| Crystal | Symmetry | System | Method | Remark | Result | experiment |
|---|---|---|---|---|---|---|
| Ru$_2$Ir (0001) surface | P-3m1, trigonal | 13.2-Å-thick slab | optB88-vdW | - | density of states within about 0.2 eV of the Fermi level 1.173 states/eV per atom | - |
| PdP$_2$ (0 0 1) surface | C2/c, monoclinic | 7.5-Å-thick slab | PBE | - | work function 4.9 eV | - |
| Cd$_2$SbPS$_6$ | - | neutral antisite Sb on the Cd sublattice (Sb$_{\mathrm{Cd}}$) in a sheet, supercell of 30 atoms | RPBE | doubtful | net spin moment of the cell 0.462 μB; largest spin moment on one atom 0.025 μB | - |
| Cd$_3$ZnS$_2$Se$_2$ (0 1 0) surface | Cm, monoclinic | 4.2-Å-thick slab | PBE | - | mean distance to the nearest neighbour 2.416 Å; distance between the film's outermost nuclei 2.630 Å; shortest distance between two atoms 2.259 Å | - |
| HfZrN$_2$ | Pmma, orthorhombic | substitutional C impurity at the N site (C$_{\mathrm{N}}$) (next to 4 Hf and 2 Zr), site fraction 1/16 | PBEsol | - | lattice constant a 5.417 Å; lattice constant b 3.150 Å; lattice constant c 5.456 Å; mean distance from the doped site to its 6 nearest neighbours 2.263 Å; change in volume per atom 0.494 % | - |
| Janus SnSSe | P3m1, trigonal | 2D sheet, 2-layer-thick film | PBE+D3(BJ) | doubtful | electron affinity 5.5 eV | - |
| Zr$_8$N$_8$Cl$_6$IBr | - | 2D sheet | r2SCAN+D3(BJ)-ATM | doubtful | electron affinity 4.6 eV | - |
| LiNbO3-type LiTaO$_3$ (11-20) surface | - | 10.4-Å-thick slab | HSE06@PBE | - | ionization energy 7.9 eV | - |
| PdSi (0 0 1) surface | P4/nmm, tetragonal | 10.1-Å-thick slab | PBEsol | doubtful | density of states within about 0.2 eV of the Fermi level 0.231 states/eV per atom | - |
| IrTe$_2$ | - | film, in (100) orientation,, around 10 Å in thickness | PBEsol | - | density of states within about 0.2 eV of the Fermi level 0.520 states/eV per atom | - |
| Bi$_3$AlO$_6$ | R3, rhombohedral | substitutional Sn impurity at the Bi site (Sn$_{\mathrm{Bi}}$) (site 3 of 3), site fraction 1/9 | PBE | - | net spin moment of the cell 1.001 μB; largest spin moment on one atom 0.274 μB | - |
| PtTe$_2$ | - | 2D sheet | PBE | - | ionization energy 4.8 eV | - |
| orthorhombic Cu$_2$GeSe$_3$ (1 0 0) surface | - | 6.1-Å-thick slab | PBE+D3(BJ) | doubtful: it includes the strain energy of another functional's geometry | surface energy 0.6 J/m² | - |
| NaCdSb | Pnma, orthorhombic | - | PBEsol | - | volume 26 Å³ per atom | - |
| InGa2Al3N6 | Cm | neutral Al-on-Ga antisite (site 2 of 2), 36-atom cell, from the pure elements | BLYP | doubtful: it includes the strain energy of another functional's geometry | formation energy -2.6 eV | - |
| fluorite-type PtIn$_2$ (1 1 1) surface | - | 7.3-Å-thick slab | PET-OMAD-S (machine-learned potential) | - | surface energy 0.8 J/m² | - |
| Mg$_2$SnSiN$_4$ | I-4, tetragonal | neutral antisite Mg on the Sn sublattice (Mg$_{\mathrm{Sn}}$), 32-atom simulation cell, with respect to the elemental phases | PBEsol | - | formation energy 2.1 eV | - |
| HfTi7Si8 | Pm | - | r2SCAN+SOC | - | density of states within about 0.4 eV of the Fermi level 0.362 states/eV per atom | - |
| Nb$_2$CN (10-10) surface | P-3m1, trigonal | 5.2-Å-thick slab | SevenNet-l3i5 (machine-learned potential) | - | surface energy 2.2 J/m² | - |
| LaScCo$_2$Te$_2$ | P-4m2, tetragonal | - | r²SCAN | doubtful: it includes the strain energy of another functional's geometry | energy of mixing from ScCoTe and LaCoTe in the F-43m structure 77.14 meV/atom | - |
| TiNb7N8 | Pmm2 | neutral N vacancy (site 3 of 4), 32-atom cell | PBEsol | - | density of states within about 0.4 eV of the Fermi level 0.320 states/eV per atom | - |
| MoRu (11-20) surface | P-6m2, hexagonal | 4.1-Å-thick slab | SevenNet-0 (machine-learned potential) | - | surface energy 2.6 J/m² | - |
| CoNi$_3$Si$_8$ | Pm-3m, cubic | - | PBEsol | - | density of states within about 0.4 eV of the Fermi level 0.189 states/eV per atom | - |
| CdMgAl3GaO8 | R3m | - | SevenNet-0 (machine-learned potential) | - | volume 11 Å³ per atom | - |
| Sr$_2$TiSnO$_6$ (1 0 0) surface | I4/m, tetragonal | 5.5-Å-thick slab | LDA | - | theoretical band gap 3.1 eV | - |
| Rb$_4$HCl$_3$ (1 1 0) surface | P4/mmm, tetragonal | 6.5-Å-thick slab | PBE+D3(BJ) | - | ionization energy 4.0 eV | - |
| SnGe4STe4 | Cm | Sb substituting for Te (site 2 of 4), 1 in 12 | rev-vdW-DF2 | - | lattice constant a 7.226 Å; lattice constant b 4.172 Å; lattice constant c 17.86 Å; mean distance from the doped site to its 6 nearest neighbours 2.911 Å; change in volume per atom -1.496 % | - |
| Cd4SSe3 | P3m1 | neutral S interstitial, 32-atom cell, from the pure elements | vdW-DF-C09 | doubtful: it includes the strain energy of another functional's geometry | formation energy 0.6 eV | - |
| SnSiO4 | Pc | - | PBEsol | - | theoretical band gap 2.6 eV | - |
| 3R-WS$_2$ | - | 2D sheet, 4-layer-thick film | HSE06@PBE | - | theoretical smallest direct gap 2.231 eV | bulk WS2 (3R, R3m): smallest direct gap 2.06 eV (77 K, A exciton transition energy, exciton binding not added) |
| Pd$_3$Cu | I4/mmm, tetragonal | neutral missing Pd atom (V$_{\mathrm{Pd}}$) (site 1 of 2), 32-atom cell, Pd-rich growth conditions | PBEsol | - | formation energy 1.4 eV | - |
| Mo$_4$S$_3$Se$_5$ | P3m1, trigonal | substitutional N impurity at the S site (N$_{\mathrm{S}}$) (site 1 of 3), site fraction 1/9 | MACE-MPA-0+D3(BJ) (machine-learned potential) | - | substitution energy 2.2 eV | - |